r2SCAN predicts that ordered Ba0.5Sr0.5SbO3 (space group R3, no. 146) has an enthalpy of formation of -2.18 eV/atom.
r2SCAN+rVV10 predicts that PdK2P2 (space group Cmcm, no. 63) has an enthalpy of formation of -0.43 eV/atom.
optB86b-vdW gives L-SbOF (space group Pnma) an enthalpy of formation of -1.84 eV/atom.
r2SCAN+rVV10 predicts that Zn2P3Cl (space group C2/c, no. 15) has an enthalpy of formation of -0.56 eV/atom.
r2SCAN+U predicts that Ni2MnFeO6 (space group R3) has an enthalpy of formation of -1.44 eV/atom.
r2SCAN+D4 gives BiSbI2 (space group C2/m, no. 12) an enthalpy of formation of -0.32 eV/atom.
r2SCAN+rVV10 gives sodium trifluoroberyllate (space group Cc, no. 9) an enthalpy of formation of -3.32 eV/atom.
r2SCAN gives NbBiSe2 (space group P63/mmc, no. 194) an enthalpy of formation of -0.74 eV/atom.
r2SCAN+rVV10 predicts that HfCs2Se2S (space group C2221, no. 20) has an enthalpy of formation of -1.69 eV/atom.
PBEsol predicts that Os3RuLa2 (space group R-3m, no. 166) has an enthalpy of formation of -0.02 eV/atom.
r2SCAN predicts that RuY2Ge2 (space group C2/m, no. 12) has an enthalpy of formation of -0.88 eV/atom.
r2SCAN gives SnTi (space group P63/mmc, no. 194) (NM calculation) an enthalpy of formation of -0.15 eV/atom.
r2SCAN predicts that PbYLi (space group Pnma, no. 62) has an enthalpy of formation of -0.68 eV/atom.
r2SCAN predicts that Th3Be2Si3F (space group P-62m) has an enthalpy of formation of -1.10 eV/atom.
r2SCAN gives LaTeI (space group Pmmn, no. 59) an enthalpy of formation of -1.80 eV/atom.
rev-vdW-DF2 predicts that AuCs2Cl6 (space group Cmmm, no. 65) has an enthalpy of formation of -1.21 eV/atom.
r2SCAN+rVV10 gives HgKP (space group P63/mmc, no. 194) an enthalpy of formation of -0.39 eV/atom.
r2SCAN+D4 gives WSF4 (space group I4mm, no. 107) an enthalpy of formation of -2.32 eV/atom.
r2SCAN+rVV10 gives ZrCuCsTe3 (space group Cmcm, no. 63) an enthalpy of formation of -0.98 eV/atom.
r2SCAN gives AuPd2Mg3H3 (space group P4/mmm, no. 123) an enthalpy of formation of -0.38 eV/atom.
r2SCAN predicts that antiperovskite Li3HS has an enthalpy of formation of -1.04 eV/atom.
r2SCAN+rVV10 gives AuRb2Sb (space group Cmcm, no. 63) an enthalpy of formation of -0.58 eV/atom.
r2SCAN+rVV10 predicts that MgKP (space group P63/mmc, no. 194) has an enthalpy of formation of -0.66 eV/atom.
r2SCAN predicts that RuThI (space group P-3m1, no. 164) has an enthalpy of formation of -0.87 eV/atom.